Computed values

CH2CH2OH on Ru(0001) with 1.3 dmpd nm⁻² preadsorbed, 1.59 nm² cell, dmpd: 2,4-dimethylpentadienyl; RPBE//rev-vdW-DF2 (remark: the same calculation in rev-vdW-DF2 missed its lab check on clean surfaces; the clean surface's cell may differ in width); change in adsorption energy from the clean surface (positive if weaker): 0.18 eV
H2O2 adsorbed on Ir(111) precovered with 1.9 hfac per nm², 1.61 nm² cell, hfac: hexafluoroacetylacetonate; RPBE//rev-vdW-DF2 (remark: the same calculation in rev-vdW-DF2 missed its lab check on clean surfaces; an adsorbed state may be short-lived; the clean surface's cell may differ in width); change in adsorption energy from the clean surface (positive if weaker): 0.35 eV
Al(CH3)3(ads) on (Al,Co)-terminated CoAl(110) with CO(ads) already present at 6.6 nm⁻², supercell area of 0.91 nm²; r2SCAN+rVV10//rev-vdW-DF2 (remark: the same calculation in rev-vdW-DF2 missed its lab check on clean surfaces; an adsorbed state may be short-lived; it may split as it lands; the slab's lower magnetic state isn't used; it binds differently on the clean surface); change in adsorption energy from the clean surface (positive if weaker): 0.87 eV
CH2CH2OH adsorbed on Mo(110) precovered with 1.1 PhMe per nm², supercell area of 1.75 nm²; r2SCAN+rVV10//rev-vdW-DF2 (remark: the same calculation in rev-vdW-DF2 missed its lab check on clean surfaces; the clean surface was searched harder than the layer; the clean surface's cell may differ in width); change in adsorption energy from the clean surface (positive if weaker): 0.16 eV
SiHI2 adsorbed on Si-terminated IrSi(011) (axes b < a < c) precovered with 5.1 F per nm², 1.57 nm² cell; RPBE//rev-vdW-DF2 (remark: the same calculation in rev-vdW-DF2 missed its lab check on clean surfaces; an adsorbed state may be short-lived); change in adsorption energy from the clean surface (positive if weaker): 0.70 eV
SiHI2 adsorbed on Si-terminated CoSi2(111) precovered with 1.3 iPr-amd per nm², 1.49 nm² cell, iPr-amd: N,N'-diisopropylacetamidinate; rev-vdW-DF2 (remark: this method missed its lab check on clean surfaces; an adsorbed state may be short-lived; the clean surface's cell may differ in width); change in adsorption energy from the clean surface (positive if weaker): 0.25 eV
Al(dmap)(CH3)2 adsorbed on Al/Ni-terminated NiAl(110) precovered with 2.4 dmap per nm², 1.64 nm² cell, dmap: 1-dimethylamino-2-propoxide; RPBE//rev-vdW-DF2 (remark: the same calculation in rev-vdW-DF2 missed its lab check on clean surfaces; the layer has a lower arrangement that the search missed; it binds differently on the clean surface); change in adsorption energy from the clean surface (positive if weaker): 0.06 eV
MoBr4 on the Si-terminated tetragonal MoSi2(112) surface at an initial Br coverage of 6.5 atoms/nm², supercell area of 1.24 nm²; rev-vdW-DF2 (remark: this method missed its lab check on clean surfaces; the surface itself rearranges; it may split as it lands; the layer has a lower arrangement that the search missed; it binds differently on the clean surface); change in adsorption energy from the clean surface (positive if weaker): 2.51 eV
TaF4 adsorbed on Si-terminated TaSi2(10-12) precovered with 15.7 Si per nm², 1.53 nm² cell; optB88-vdW//rev-vdW-DF2 (remark: the same calculation in rev-vdW-DF2 missed its lab check on clean surfaces; the surface itself rearranges; the layer rearranges into a lower form than its reference; the layer is metastable; the clean surface was searched harder than the layer); change in adsorption energy from the clean surface (positive if weaker): 0.50 eV
SiHCl2 surface species on the mixed Co–Si termination of CoSi(100) with cyclopentadienyl (Cp) preadsorbed at an areal density of 1.9 nm⁻², supercell area of 1.56 nm²; rev-vdW-DF2 (remark: this method missed its lab check on clean surfaces; the clean surface's cell may differ in width); change in adsorption energy from the clean surface (positive if weaker): -0.10 eV
SiH2Cl adsorbed on Si-terminated MnP-structured RhSi(011) (b < a < c) precovered with 12.6 Si nm⁻², supercell area of 1.58 nm²; optB88-vdW//rev-vdW-DF2 (remark: the same calculation in rev-vdW-DF2 missed its lab check on clean surfaces; an adsorbed state may be short-lived; the search may have missed a lower arrangement of the layer); change in adsorption energy from the clean surface (positive if weaker): 0.50 eV
H2(ads) on (Al,Sc)-terminated Al3Sc(111) with N(CH3)2(ads) already present at 4.3 nm⁻², supercell area of 1.16 nm²; rev-vdW-DF2 (remark: this method missed its lab check on clean surfaces; it binds differently on the clean surface); change in adsorption energy from the clean surface (positive if weaker): -0.04 eV
Si2H6* on NiSi2(111) (Si-terminated) with 15.6 Ni per nm² pre-adsorbed, supercell area of 1.15 nm²; RPBE//rev-vdW-DF2 (remark: the same calculation in rev-vdW-DF2 missed its lab check on clean surfaces; the surface itself rearranges; an adsorbate has partly split; it binds differently on the clean surface); change in adsorption energy from the clean surface (positive if weaker): -1.73 eV
Ni(CH3CH(CH3)NCHCHNC(CH3)CH3)(iPr-dad) adsorbed on Ni/Si-terminated NiSi(111) precovered with 13.0 Si per nm², 1.54 nm² cell, iPr-dad: 1,4-diisopropyl-1,4-diazabutadiene; RPBE//rev-vdW-DF2 (remark: the same calculation in rev-vdW-DF2 missed its lab check on clean surfaces; the surface itself rearranges; the search may have missed a lower arrangement of the layer; the clean surface was searched harder than the layer); change in adsorption energy from the clean surface (positive if weaker): 1.14 eV
C2H5 on the Rh(111) surface at a hexafluoroacetylacetonate precoverage of 1.3 nm⁻², 1.57 nm² cell, hfac: hexafluoroacetylacetonate; optB88-vdW//rev-vdW-DF2 (remark: the same calculation in rev-vdW-DF2 missed its lab check on clean surfaces; the clean surface's cell may differ in width); change in adsorption energy from the clean surface (positive if weaker): -0.22 eV
SiH3SiH2SiH2 adsorbed on Ru/Si-terminated CsCl-type RuSi(110) precovered with 7.2 Cl per nm², 0.97 nm² cell; RPBE//rev-vdW-DF2 (remark: the same calculation in rev-vdW-DF2 missed its lab check on clean surfaces; the surface itself rearranges; the layer rearranges into a higher form than its reference, and a lower one may exist; an adsorbate has partly split); change in adsorption energy from the clean surface (positive if weaker): 2.90 eV
Ru(EtCp)2 adsorbed on Al-terminated RuAl(100) precovered with 13.6 H per nm², supercell area of 1.61 nm²; rev-vdW-DF2 (remark: this method missed its lab check on clean surfaces; it binds differently on the clean surface); change in adsorption energy from the clean surface (positive if weaker): -0.87 eV
MoI4* on Mo3Si(110) (Si-terminated) with 5.9 I per nm² pre-adsorbed, supercell area of 1.35 nm²; optB88-vdW//rev-vdW-DF2 (remark: the same calculation in rev-vdW-DF2 missed its lab check on clean surfaces; it may split as it lands; it binds differently on the clean surface); change in adsorption energy from the clean surface (positive if weaker): 3.25 eV
Al(C2H5)3 adsorbed on Al-terminated θ-CuAl2(001) precovered with 1.1 hfac per nm², 1.83 nm² cell, hfac: hexafluoroacetylacetonate; r2SCAN+rVV10//rev-vdW-DF2 (remark: the same calculation in rev-vdW-DF2 missed its lab check on clean surfaces; the surface itself rearranges; the clean surface's cell may differ in width); change in adsorption energy from the clean surface (positive if weaker): -0.08 eV
SiH3N(CH3)2 adsorbed on the CH3-precovered Si-terminated NbSi2(10-12) surface (7.8 CH3/nm²), supercell area of 1.53 nm²; rev-vdW-DF2 (remark: this method missed its lab check on clean surfaces; the surface itself rearranges; an adsorbed state may be short-lived; it may split as it lands; may include a further rebuilding of the surface; it binds differently on the clean surface); change in adsorption energy from the clean surface (positive if weaker): 1.35 eV
HI on the Si-terminated tetragonal WSi2(112) surface at an initial F coverage of 14.5 atoms/nm², supercell area of 1.24 nm²; rev-vdW-DF2 (remark: this method missed its lab check on clean surfaces; the surface itself rearranges; the layer rearranges into a lower form than its reference; an adsorbed state may be short-lived; the layer has a lower arrangement that the search missed; may include a further rebuilding of the surface); change in adsorption energy from the clean surface (positive if weaker): 0.10 eV
Rh(CH2CHCH) adsorbed on Al/Rh-terminated RhAl(110) precovered with 11.9 Al per nm², 1.01 nm² cell; r2SCAN+rVV10//rev-vdW-DF2 (remark: the same calculation in rev-vdW-DF2 missed its lab check on clean surfaces; it binds differently on the clean surface); change in adsorption energy from the clean surface (positive if weaker): -2.69 eV